First-principles data

According to DFT (r2SCAN), rutile GeO₂ (P42/mnm) doped with Mo on 6.25% of the Ge sites (2.2×10²¹ cm⁻³) (non-SOC calculation, ordered array of neutral impurities, host at its undoped r2SCAN lattice constants) (remark: not checked against measurements) has a first moment of the lowest minority-spin Mo d conduction-band level above the VBM of 3.62 eV, an onset of the lowest minority-spin Mo d-derived states in the conduction band above the VBM of 3.43 eV, a top of the lowest minority-spin Mo d level in the conduction band above the valence band edge of 3.75 eV, a filling of the lowest minority-spin Mo d level in the conduction band of 0.0 % and a Mo weight of the lowest minority-spin Mo d level in the conduction band of 78 %.